Simulation summary

Within DFT-HSE06, Ba on Hf's site next to interstitial Cu in monoclinic HfO2 [P21/c] (charge +1, spin 1, about C1 symmetry, nucleus: Ba with 8 O at 2.38 to 3.25 Å, part of the defect, 3.16 Å from the atom with the most spin) is found to have a quadrupole coupling eQVzz/h of ¹³⁷Ba of -125 MHz, a field-gradient asymmetry η of 0.65, a net spin on the atom (in its Voronoi cell) of 0.023 electrons, a net s spin on the atom (in its PAW sphere) of 0.002 electrons, a net p spin on the atom (in its PAW sphere) of 0.016 electrons and a net d spin on the atom (in its PAW sphere) of 0.008 electrons.